We ran HSE06 on r²SCAN geometries on an O atom (bonded to 3 In and 1 Zn; 3.51 Å from the defect) at an O vacancy (charge +2; the missing O was bonded to 2 Ga and 1 Zn; nearest metals Zn at 2.3 Å, Ga at 2.5 Å, Ga at 2.7 Å, In at 3.3 Å and Ga at 3.8 Å) in InGaZnO4 in a low-density amorphous state at 5.24 g/cm³ (remark: such values missed their lab check; a learned potential made the glass; includes a lasting rearrangement of the glass) and found that its nuclear quadrupole coupling constant C_Q of ¹⁷O is 4.32 MHz.